Al1 In1 N4 Sc2 (space group P4/mmm); PBEsol; harmonic mean of the directional hole effective masses 0.287 m0; Voigt–Reuss–Hill shear modulus 139.1 GPa; modulus of elasticity (Hill average) 338.9 GPa; C11 417.5 GPa; C12 75.01 GPa
Cu2 Ge1 O6 Si1 (space group R3); MACE-MPA-0 (machine-learned potential); V/N 9.7 Å³/atom
As4 B3 In1 (space group P-43m); GFN1-xTB (tight binding); V/N 16.4 Å³/atom
Sn2SbBr (space group P-6m2); r2SCAN; C44 16.13 GPa; Voigt-Reuss-Hill Poisson ratio ν_VRH 0.321; longitudinal wave velocity of the polycrystalline aggregate 3.128 km s⁻¹; transverse wave speed cT in a polycrystalline solid 1.605 km s⁻¹; Debye temperature from elastic constants 168.5 K